Computed values

r²SCAN+SOC predicts that orthorhombic MnCu3 in Pmmn, orthorhombic has an anisotropy constant K of 0.040 MJ/m³, a MCA energy of 0.012 meV per magnetic atom, a μ₀H_K of 0.10 T, a hardness parameter κ of 0.23 and an upper limit of the energy product of 72 kJ/m³.

r²SCAN+SOC predicts that orthorhombic TaCrSi in Pnma, orthorhombic has an anisotropy constant K of 1.62 MJ/m³ and a MCA energy of 0.44 meV per magnetic atom.

r²SCAN+SOC gives hexagonal Ta2Co12P7 in P-6, hexagonal an anisotropy constant K of -0.019 MJ/m³ and a MCA energy of -0.0023 meV per magnetic atom.

r²SCAN+SOC predicts that orthorhombic Fe in Cmcm, orthorhombic has an anisotropy constant K of 0.43 MJ/m³, a MCA energy of 0.032 meV per magnetic atom, a μ₀H_K of 0.40 T, a hardness parameter κ of 0.27 and an upper limit of the energy product of 727 kJ/m³. As measured, Fe (cubic) has a magnetic anisotropy constant of 0.0481 MJ/m³ (298 K).

r²SCAN+SOC gives orthorhombic La2Co2Ag in Cmmm, orthorhombic an anisotropy constant K of 0.16 MJ/m³ and a MCA energy of 0.058 meV per magnetic atom.

r²SCAN+SOC predicts that hexagonal Zr2Mn3Ru in P63/mmc, hexagonal has an anisotropy constant K of 0.13 MJ/m³ and a MCA energy of 0.026 meV per magnetic atom.

r²SCAN+SOC predicts that orthorhombic MoFe2Ge3 in Pmc21, orthorhombic has an anisotropy constant K of 0.23 MJ/m³, a MCA energy of 0.062 meV per magnetic atom and a μ₀H_K of 0.98 T.

r²SCAN+SOC predicts that Mn4CrS8 in R-3m has an anisotropy constant K of -0.030 MJ/m³ and a MCA energy of -0.0089 meV per magnetic atom.

r²SCAN+SOC gives TiVFe in Cmcm an anisotropy constant K of 0.0083 MJ/m³ and a MCA energy of 0.0010 meV per magnetic atom.

r²SCAN+SOC predicts that La3Fe2Ge2N3 in I4/mmm has an anisotropy constant K of -0.013 MJ/m³ and a MCA energy of -0.0067 meV per magnetic atom.

r²SCAN+SOC predicts that hexagonal V2Co3Si in P63/mmc, hexagonal has an anisotropy constant K of -0.31 MJ/m³ and a MCA energy of -0.027 meV per magnetic atom.

r²SCAN+SOC predicts that orthorhombic CrSbO4 in Cmmm, orthorhombic has an anisotropy constant K of 0.097 MJ/m³ and a MCA energy of 0.039 meV per magnetic atom.

r²SCAN+SOC gives orthorhombic YFeSi in Pnma, orthorhombic an anisotropy constant K of 0.056 MJ/m³ and a MCA energy of 0.019 meV per magnetic atom.

r²SCAN+SOC predicts that tetragonal V2Ni9Al in P4/mmm, tetragonal has an anisotropy constant K of -0.019 MJ/m³ and a MCA energy of -0.0078 meV per magnetic atom.

r²SCAN+SOC predicts that tetragonal ScCrRh4In2 in P4/mmm, tetragonal has an anisotropy constant K of 0.50 MJ/m³ and a MCA energy of 0.40 meV per magnetic atom.

r²SCAN+SOC gives tetragonal ZrMoO4 in I41/amd, tetragonal an anisotropy constant K of 0.43 MJ/m³, a MCA energy of 0.17 meV per magnetic atom, a μ₀H_K of 2.9 T, a hardness parameter κ of 1.99 and an upper limit of the energy product of 27 kJ/m³.

r²SCAN+SOC gives orthorhombic Mo5Cr3 in Cmmm, orthorhombic an anisotropy constant K of 0.069 MJ/m³ and a MCA energy of 0.0070 meV per magnetic atom.

r²SCAN+SOC predicts that tetragonal Ti2FeNiPt2Ga2 in P-4m2, tetragonal has an anisotropy constant K of -0.31 MJ/m³ and a MCA energy of -0.21 meV per magnetic atom.

r²SCAN+SOC gives hexagonal TiCoSi in P-62m, hexagonal an anisotropy constant K of -0.055 MJ/m³ and a MCA energy of -0.013 meV per magnetic atom.

r²SCAN+SOC predicts that trigonal GdScCCl2 in P3m1, trigonal has an anisotropy constant K of -0.52 MJ/m³ and a MCA energy of -0.33 meV per magnetic atom.

r²SCAN+SOC predicts that monoclinic KVP2S7 in C2, monoclinic has an anisotropy constant K of 0.0071 MJ/m³ and a MCA energy of 0.012 meV per magnetic atom.

r²SCAN+SOC gives orthorhombic CrCoNi14 in Amm2, orthorhombic an anisotropy constant K of 0.15 MJ/m³, a MCA energy of 0.010 meV per magnetic atom, a μ₀H_K of 0.38 T, a hardness parameter κ of 0.44 and an upper limit of the energy product of 184 kJ/m³.

r²SCAN+SOC gives tetragonal YMn4Fe8 in I4/mmm, tetragonal an anisotropy constant K of -0.066 MJ/m³ and a MCA energy of -0.0061 meV per magnetic atom.

r²SCAN+SOC predicts that Mn2AlSi in Pmmm has an anisotropy constant K of 0.21 MJ/m³ and a MCA energy of 0.033 meV per magnetic atom.

r²SCAN+SOC predicts that orthorhombic NiCu in Pmmn, orthorhombic has an anisotropy constant K of 1.08 MJ/m³ and a MCA energy of 0.15 meV per magnetic atom.

r²SCAN+SOC gives orthorhombic ScVAl in Imma, orthorhombic an anisotropy constant K of 0.061 MJ/m³ and a MCA energy of 0.021 meV per magnetic atom.

r²SCAN+SOC predicts that tetragonal CrCuAu6 in P4/mmm, tetragonal has an anisotropy constant K of 0.56 MJ/m³, a MCA energy of 0.46 meV per magnetic atom, a μ₀H_K of 3.5 T, a hardness parameter κ of 2.10 and an upper limit of the energy product of 32 kJ/m³.

r²SCAN+SOC predicts that rhombohedral Sc2CoZn3 in R-3m, rhombohedral has an anisotropy constant K of -0.099 MJ/m³ and a MCA energy of -0.059 meV per magnetic atom.

r²SCAN+SOC predicts that hexagonal Y6CrBi2 in P-62m, hexagonal has an anisotropy constant K of -0.043 MJ/m³ and a MCA energy of -0.070 meV per magnetic atom.

r²SCAN+SOC predicts that tetragonal Pd12Pt3Cu in P4/mmm, tetragonal has an anisotropy constant K of -0.063 MJ/m³ and a MCA energy of -0.0063 meV per magnetic atom.

r²SCAN+SOC gives tetragonal Co4RhAl5 in P4/mmm, tetragonal an anisotropy constant K of -0.067 MJ/m³ and a MCA energy of -0.012 meV per magnetic atom.

r²SCAN+SOC predicts that rhombohedral BaNiRh2 in R-3m, rhombohedral has an anisotropy constant K of -0.69 MJ/m³ and a MCA energy of -0.13 meV per magnetic atom.